DFT results

We ran r²SCAN+rVV10 on a parallel-plate capacitor of wurtzite-type Al₀.₆₇Sc₀.₃₃N(0001) with both Al(111) plates grounded (8 cation planes thick, ordered alloy with zigzag chains of the rarer cation, fcc Al strained to fit the film, abrupt single-domain model, with 1/3 H added for each outermost cation at its top interface, polarized away from the top interface, at the interface that the polarization points away from) (remark: not checked against measurements; an electrode reconstructed) and found that its surface density of atomic contacts between the film's aluminum and the electrode's aluminum is 3.6 per nm², its smallest d(Al–Al) between film and electrode is 2.88 Å, its mean separation of contacting Al atoms, one in the film and one in the electrode is 2.88 Å, its N_contacts/A for Sc(film)–Al(electrode) is 14.5 per nm², its shortest Sc(film)–Al(electrode) distance is 3.04 Å and its mean contact distance d(Sc_film–Al_electrode) is 3.19 Å.